Simulation summary

| compound | case | functional | remark | work function [eV] |
|---|---|---|---|---|
| Pb3GeSSe7 | sheet | GGA-PBEsol | doubtful | 5.81 |
| Br2 Ca2 Cu1 O2 | two-dimensional crystal, +2.4% biaxial strain in its plane | r2SCAN meta-GGA | - | 5.70 |
| S4 Sn1 Ti1 | two-dimensional crystal | DFT-LDA | - | 6.45 |
| Cu2WBr6 | sheet | r2SCAN meta-GGA | - | 4.99 |
| Ge1 S1 Se1 | two-dimensional crystal | GGA-PBE | - | 5.61 |
| Pt1 S1 Te1 | two-dimensional crystal | HSE06 hybrid DFT | doubtful: this k-mesh is coarse for a metal | 3.97 |
| P1 S4 V1 | two-dimensional crystal | GGA-PBE | - | 5.01 |
| Hf2 Se6 V1 | two-dimensional crystal, +1% biaxial strain in its plane | PW91 | - | 5.62 |
| Hf2 P1 Te2 | two-dimensional crystal | GGA-PBEsol | - | 4.91 |
| Ta2V2Se3STe4 | sheet, on the lattice of Ta2Nb2Se3STe4 | GGA-PBE | - | 5.07 |
| silicon | two-dimensional crystal | revPBE+D3(BJ) | - | 4.66 |
| vanadium disulfide | two-dimensional crystal, +3% uniaxial strain in its plane, at right angles to a shortest lattice vector, other dimensions held | DFT-LDA | - | 5.68 |
| MoSeTe | sheet, +3% biaxial strain in its plane | r²SCAN+rVV10 | - | 4.93 |
| Ti2Si2S4TeSe3 | sheet | GGA-PBE | doubtful | 5.28 |
| Nb1 Te4 W1 | two-dimensional crystal, +2% biaxial strain in its plane | r2SCAN meta-GGA | - | 5.07 |
| copper(II) chloride | two-dimensional crystal, +0.5% biaxial strain in its plane | r2SCAN meta-GGA | doubtful | 6.74 |